Simulation summary

| Compound | Space group | Theory | SOC-induced valence-band spin splitting [meV] | Spin-orbit-induced spin splitting in the conduction band [meV] |
|---|---|---|---|---|
| C<sub>8</sub>H<sub>2</sub>I<sub>3</sub>NO<sub>4</sub>Pb | P3<sub>1</sub> | r2SCAN+SOC | 0.00 | 8 |